Simulation summary

r²SCAN+U gives BaNiFeF<sub>7</sub> (Cc) an elastic constant (C44) of 44.3 GPa, an elastic constant (C55) of 31.6 GPa, an elastic constant (C66) of 27.2 GPa, an elastic constant (C15) of 2.1 GPa, an elastic constant (C25) of -0.2 GPa and an elastic constant (C35) of 3.7 GPa.
DFT (r2SCAN) gives Mg3Pt2Ag (P4/mmm) an elastic constant (C11) of 163 GPa, an elastic constant (C12) of 65.5 GPa, an elastic constant (C13) of 89.2 GPa, an elastic constant (C33) of 111 GPa, an elastic constant (C44) of 69.5 GPa and an elastic constant (C66) of 52.6 GPa.
r²SCAN+rVV10 gives N<sub>2</sub>O<sub>4</sub> (P2<sub>1</sub>/c) an elastic constant (C11) of 29.3 GPa, an elastic constant (C12) of 3.7 GPa, an elastic constant (C13) of 6.9 GPa, an elastic constant (C22) of 20.4 GPa, an elastic constant (C23) of 13.1 GPa and an elastic constant (C33) of 22.9 GPa.
DFT (r2SCAN) gives γ-ZrH (P4<sub>2</sub>/mmc) an elastic constant (C11) of 196 GPa, an elastic constant (C12) of 57.7 GPa, an elastic constant (C13) of 93.8 GPa, an elastic constant (C33) of 198 GPa, an elastic constant (C44) of 64.0 GPa and an elastic constant (C66) of 8.7 GPa.
DFT (r2SCAN) gives NaCu(IO<sub>3</sub>)<sub>3</sub> (P-1) an elastic constant (C45) of -2.1 GPa, an elastic constant (C46) of 1.1 GPa and an elastic constant (C56) of -2.1 GPa.
DFT (r2SCAN) gives Y<sub>3</sub>GaC<sub>3</sub> (Pmma) an elastic constant (C11) of 138 GPa, an elastic constant (C12) of 48.2 GPa, an elastic constant (C13) of 52.0 GPa, an elastic constant (C22) of 168 GPa, an elastic constant (C23) of 44.2 GPa and an elastic constant (C33) of 208 GPa.
r²SCAN+rVV10 predicts that C<sub>22</sub>H<sub>24</sub>N<sub>4</sub>NiO<sub>8</sub> (P-1) has an elastic constant (C11) of 27.1 GPa, an elastic constant (C12) of 16.7 GPa, an elastic constant (C13) of 12.4 GPa, an elastic constant (C22) of 69.3 GPa, an elastic constant (C23) of 19.4 GPa and an elastic constant (C33) of 44.3 GPa.
DFT (r2SCAN) gives Cu<sub>6</sub>Au<sub>5</sub>Ga (Cmmm) an elastic constant (C44) of 56.5 GPa, an elastic constant (C55) of 56.1 GPa and an elastic constant (C66) of 33.2 GPa.
r²SCAN+U predicts that MgVSi<sub>2</sub>O<sub>6</sub> (C2/c) has an elastic constant (C46) of -12.1 GPa.
DFT (r2SCAN) predicts that Zr6Ga3C2N (C2/m) has an elastic constant (C46) of 40.1 GPa.
r²SCAN+rVV10 gives C<sub>15</sub>H<sub>10</sub>ClNO<sub>2</sub> (P-1) an elastic constant (C24) of -1.2 GPa, an elastic constant (C25) of 0.2 GPa, an elastic constant (C26) of -1.9 GPa, an elastic constant (C34) of 1.6 GPa, an elastic constant (C35) of -2.4 GPa and an elastic constant (C36) of 0.3 GPa.
DFT (r2SCAN) predicts that Sr<sub>6</sub>Ge<sub>5</sub>N<sub>2</sub> (Pmmn) has an elastic constant (C44) of 26.3 GPa, an elastic constant (C55) of 31.5 GPa and an elastic constant (C66) of 38.6 GPa.
DFT (r2SCAN) predicts that Hg<sub>2</sub>Nb<sub>2</sub>O<sub>7</sub> pyrochlore has an elastic constant (C11) of 258 GPa, an elastic constant (C12) of 122 GPa and an elastic constant (C44) of 79.6 GPa.
DFT (r2SCAN) gives CaAl<sub>2</sub>Si<sub>2</sub>O<sub>8</sub> (P-1) an elastic constant (C11) of 182 GPa, an elastic constant (C12) of 58.6 GPa, an elastic constant (C13) of 58.0 GPa, an elastic constant (C22) of 212 GPa, an elastic constant (C23) of 62.5 GPa and an elastic constant (C33) of 132 GPa.
DFT (r2SCAN) predicts that ScMoGa (Imma) has an elastic constant (C44) of 92.5 GPa, an elastic constant (C55) of 80.5 GPa and an elastic constant (C66) of 58.4 GPa.
DFT (r2SCAN) gives V<sub>3</sub>Fe<sub>2</sub>Ga<sub>2</sub> (R-3m) an elastic constant (C11) of 269 GPa, an elastic constant (C12) of 75.6 GPa, an elastic constant (C13) of 44.7 GPa, an elastic constant (C33) of 282 GPa, an elastic constant (C44) of 53.0 GPa and an elastic constant (C14) of 35.6 GPa.